Computed values

r2SCAN gives CaNi4Ga2 [P4_2/mnm, #136] an ε2^inter(3 eV) of 10 and an ε2^inter(5 eV) of 4.9.
r2SCAN predicts that IrPdPt6 [P4/mmm] has an ε2^inter(0.5 eV) of 215, an ε2^inter(0.75 eV) of 122, an ε2^inter(1 eV) of 67, an ε2^inter(1.25 eV) of 45, an ε2^inter(1.5 eV) of 34 and an ε2^inter(2 eV) of 23.
r²SCAN+rVV10 gives ordered HgTe0.8Se0.2 [R3m, #160] an ε2^inter(3 eV) of 7.4 and an ε2^inter(5 eV) of 7.1.
r2SCAN predicts that Y6RuZn5 [Cmmm, #65] has an ε2^inter(0.5 eV) of 75, an ε2^inter(0.75 eV) of 34, an ε2^inter(1 eV) of 20, an ε2^inter(1.25 eV) of 16, an ε2^inter(1.5 eV) of 16 and an ε2^inter(2 eV) of 16.
r2SCAN predicts that LaAu2Zn4 [Cmmm, #65] has an ε2^inter(3 eV) of 10 and an ε2^inter(5 eV) of 5.3.
r2SCAN gives CoNiAs [P4/nmm, #129] an ε2^inter(3 eV) of 11 and an ε2^inter(5 eV) of 6.9.
r2SCAN predicts that BaCa2LaNi [P4/mmm, #123] has an ε2^inter(3 eV) of 6.6 and an ε2^inter(5 eV) of 2.2.
r2SCAN predicts that SrPd2Al3 [Cmcm, #63] has an ε2^inter(0.5 eV) of 67, an ε2^inter(0.75 eV) of 52, an ε2^inter(1 eV) of 27, an ε2^inter(1.25 eV) of 17, an ε2^inter(1.5 eV) of 14 and an ε2^inter(2 eV) of 14.
r2SCAN gives SrNi2Cu [R3m, #160] an ε2^inter(3 eV) of 8.3 and an ε2^inter(5 eV) of 3.7.
r²SCAN+rVV10 predicts that NaTeI4 [I-4m2, #119] has an ε2^inter(3 eV) of 12 and an ε2^inter(5 eV) of 0.21.
r2SCAN gives Fe3Sn [I4/mmm, #139] an ε2^inter(3 eV) of 13 and an ε2^inter(5 eV) of 7.3.
r2SCAN gives YRh2Ga [Fm-3m, #225] an ε2^inter(0.5 eV) of 59, an ε2^inter(0.75 eV) of 52, an ε2^inter(1 eV) of 43, an ε2^inter(1.25 eV) of 36, an ε2^inter(1.5 eV) of 32 and an ε2^inter(2 eV) of 11.
r2SCAN predicts that YCoGa6 [P4/mmm, #123] has an ε2^inter(0.5 eV) of 76, an ε2^inter(0.75 eV) of 42, an ε2^inter(1 eV) of 26, an ε2^inter(1.25 eV) of 20, an ε2^inter(1.5 eV) of 25 and an ε2^inter(2 eV) of 27.
r2SCAN gives Ca2Pt3GaGe4 [P-4m2] an ε2^inter(3 eV) of 8.6 and an ε2^inter(5 eV) of 6.7.
r2SCAN predicts that Zr2RuAg [P4/mmm, #123] has an ε2^inter(3 eV) of 13 and an ε2^inter(5 eV) of 8.9.
r2SCAN gives W2MoAl [Ama2] an ε2^inter(3 eV) of 23 and an ε2^inter(5 eV) of 17.
r2SCAN predicts that La2Rh4InGa3 [P-4m2] has an ε2^inter(0.5 eV) of 59, an ε2^inter(0.75 eV) of 54, an ε2^inter(1 eV) of 45, an ε2^inter(1.25 eV) of 31, an ε2^inter(1.5 eV) of 25 and an ε2^inter(2 eV) of 19.
r2SCAN predicts that MgSi [P2_1/m, #11] has an ε2^inter(3 eV) of 25 and an ε2^inter(5 eV) of 7.4.
r2SCAN predicts that Pt6Ga8Ge [R-3, #148] has an ε2^inter(3 eV) of 17 and an ε2^inter(5 eV) of 7.4.
r2SCAN predicts that Sc2Ni2Al [C2/c, #15] has an ε2^inter(3 eV) of 13 and an ε2^inter(5 eV) of 7.7.
r2SCAN predicts that Ta5B6 [Cmmm, #65] has an ε2^inter(3 eV) of 14 and an ε2^inter(5 eV) of 12.
r2SCAN predicts that La2MgAl [P4/mmm] has an ε2^inter(0.5 eV) of 38, an ε2^inter(0.75 eV) of 34, an ε2^inter(1 eV) of 43, an ε2^inter(1.25 eV) of 39, an ε2^inter(1.5 eV) of 30 and an ε2^inter(2 eV) of 25.
r2SCAN predicts that LaY2Ag4Sn4 [Immm, #71] has an ε2^inter(3 eV) of 18 and an ε2^inter(5 eV) of 7.1.
r2SCAN gives Sc3Al4 [Immm, #71] an ε2^inter(0.5 eV) of 40, an ε2^inter(0.75 eV) of 46, an ε2^inter(1 eV) of 28, an ε2^inter(1.25 eV) of 23, an ε2^inter(1.5 eV) of 20 and an ε2^inter(2 eV) of 19.